{"compound": "diamond-cubic Ge", "space_group": "Fd-3m", "system": "P on Ge's site next to a vacancy of Ge, at the measured lattice, charge -3, C3v symmetry", "method": "RPBE", "mean bond length d_P–Ge from the defect P to its 3 nearest Ge atoms (64-atom host supercell, 1×1×1 k-mesh) [angstrom]": 2.395}